BaSrY2Al2Ti2O12(11-2) slab [Cm]
functional: r2SCAN
surface energy σ: 1.38 J/m^2

Ti3Ru3AsP2 [P3]
functional: r2SCAN
bulk modulus K: 222 GPa

LiCo4GaO8 [F-43m], temperature: 300
functional: r2SCAN+U
lattice thermal conductivity along the c axis at 300 K (BTE, r2SCAN+U): 79.58 W m⁻¹ K⁻¹

Ba3HgCo2O6 [C2]
functional: r2SCAN+U
cell volume per atom: 17.7 Å³ per atom